Ti₂Fe₂Rh₂InGa (space group P4̄m2, No. 115) | r²SCAN with spin–orbit coupling | MCA constant: -0.14 MJ/m³ | MAE: -0.049 meV per magnetic atom
CaYB (space group Cmcm) | r²SCAN | plasma energy: 2.30 eV | RMS Fermi velocity: 3.10 ×10⁵ m/s | interconnect figure of merit ρλ: 35.2 ×10⁻¹⁶ Ω m² | lowest plasma frequency ωp: 0.66 eV | ωp,max: 3.47 eV | resistivity scaling figure of merit ρλ for the best axis: 17.2 ×10⁻¹⁶ Ω m²